DFT results

## monoclinic HfO2 (space group P21/c), Ca on Hf's site next to Sc on Hf's site
HSE06 results
binding energy of the complex (EF at midgap, positive = bound): -0.34 eV
binding energy of the complex (EF at the CBM, positive = bound): -0.34 eV